Calculated properties

monoclinic CaO₂ [C2/c, monoclinic], electron transport; r2SCAN+SOC; Seebeck coefficient at 900 K (doping 1e+18 per cm³): -853 μV/K; Seebeck coefficient at 900 K (doping 1e+19 per cm³): -654 μV/K; Seebeck coefficient at 900 K (doping 1e+20 per cm³): -456 μV/K; Seebeck coefficient at 900 K (doping 1e+21 per cm³): -256 μV/K
CsAuPSeS2 [C2/m], at 600 K; r2SCAN+rVV10; frequency below which heat is carried (50%): 23 cm-1; frequency below which heat is carried (90%): 66 cm-1